{"compound": "gas-phase reaction Te(iPr)2 → Te(iPr) + iPr", "method": "a collision-limit estimate on r2SCAN-D4//PBE0-D3(BJ)", "remark": "not checked against measurements", "maximum possible log10 k∞ at 200 °C, k∞ in s⁻¹": 0.4, "maximum possible log10 k∞ at 300 °C, k∞ in s⁻¹": 3.9, "maximum possible log10 k∞ at 400 °C, k∞ in s⁻¹": 6.3}
{"compound": "gas-phase reaction Cu(hfac)(NMe3) → Cu(hfac) + NMe3", "system": "hfac: hexafluoroacetylacetonato", "method": "a collision-limit estimate on ωB97M(2)//PBE0-D3(BJ)", "remark": "not checked against measurements", "maximum possible log10 k∞ at 200 °C, k∞ in s⁻¹": 0.6, "maximum possible log10 k∞ at 300 °C, k∞ in s⁻¹": 3.8, "maximum possible log10 k∞ at 400 °C, k∞ in s⁻¹": 6.0}
{"compound": "gas-phase reaction Rh(EtCp)(cod) → Rh(cod) + EtCp", "system": "cod: 1,5-cyclooctadiene", "method": "a collision-limit estimate on ωB97M-V//PBE0-D3(BJ)", "remark": "not checked against measurements; unsure, as CCSD(T) disagrees", "maximum possible log10 k∞ at 200 °C, k∞ in s⁻¹": -21.3, "maximum possible log10 k∞ at 300 °C, k∞ in s⁻¹": -13.8, "maximum possible log10 k∞ at 400 °C, k∞ in s⁻¹": -8.6}
{"compound": "gas-phase reaction In(dmp) → In + dmp", "system": "dmp: 3-dimethylaminopropyl", "method": "a collision-limit estimate on r2SCAN-D4//PBE0-D3(BJ)", "remark": "not checked against measurements; spin-orbit coupling is treated only roughly", "maximum possible log10 k∞ at 200 °C, k∞ in s⁻¹": -7.6, "maximum possible log10 k∞ at 300 °C, k∞ in s⁻¹": -3.2, "maximum possible log10 k∞ at 400 °C, k∞ in s⁻¹": -0.2}
{"compound": "gas-phase reaction Hf(nPr)(OMe)3 → Hf(OMe)3 + nPr", "method": "a collision-limit estimate on r2SCAN-D4//PBE0-D3(BJ)", "remark": "not checked against measurements", "maximum possible log10 k∞ at 200 °C, k∞ in s⁻¹": -9.0, "maximum possible log10 k∞ at 300 °C, k∞ in s⁻¹": -3.7, "maximum possible log10 k∞ at 400 °C, k∞ in s⁻¹": 0.1}
{"compound": "the gas-phase reaction Ir(hfac)(C2H4)2 → Ir(hfac)(C2H4) + C2H4", "system": "hfac: hexafluoroacetylacetonato", "method": "a collision-limit estimate on r2SCAN-D4//PBE0-D3(BJ)", "remark": "not checked against measurements", "maximum possible log10 k∞ at 200 °C, k∞ in s⁻¹": -6.9, "maximum possible log10 k∞ at 300 °C, k∞ in s⁻¹": -2.3, "maximum possible log10 k∞ at 400 °C, k∞ in s⁻¹": 0.9}
{"compound": "gas-phase reaction Si(nBu)(NMe2)3 → Si(NMe2)3 + nBu", "method": "a collision-limit estimate on CCSD(T)//PBE0-D3(BJ)", "remark": "not checked against measurements", "maximum possible log10 k∞ at 200 °C, k∞ in s⁻¹": -19.8, "maximum possible log10 k∞ at 300 °C, k∞ in s⁻¹": -12.6, "maximum possible log10 k∞ at 400 °C, k∞ in s⁻¹": -7.5}
{"compound": "gas-phase reaction Zr(hmds)(OMe)3 → Zr(OMe)3 + hmds", "system": "hmds: bis(trimethylsilyl)amido", "method": "a collision-limit estimate on ωB97M(2)//PBE0-D3(BJ)", "remark": "not checked against measurements", "maximum possible log10 k∞ at 200 °C, k∞ in s⁻¹": -28.4, "maximum possible log10 k∞ at 300 °C, k∞ in s⁻¹": -19.7, "maximum possible log10 k∞ at 400 °C, k∞ in s⁻¹": -13.5}